LaTa₂SbO₉ [Cmcm]
functional: BSE on r²SCAN
X-ray linear dichroism (XLD) at the oxygen K edge: 1.47 Mb
BSE core-exciton binding energy of the first O K-edge peak: 0.7 eV

Ca₂Bi₂O₂Se₃ [C2/m]
functional: BSE on r²SCAN
X-ray linear dichroism (XLD) at the oxygen K edge: 3.61 Mb
BSE core-exciton binding energy of the first O K-edge peak: -0.1 eV

Pr₄Cu₂O₇ [C2/m]
functional: BSE on r²SCAN
X-ray linear dichroism (XLD) at the oxygen K edge: 3.19 Mb
BSE core-exciton binding energy of the first O K-edge peak: 0.1 eV

NdMoBO₆ [P2₁/c]
functional: BSE on r²SCAN
X-ray linear dichroism (XLD) at the oxygen K edge: 2.84 Mb
BSE core-exciton binding energy of the first O K-edge peak: -0.9 eV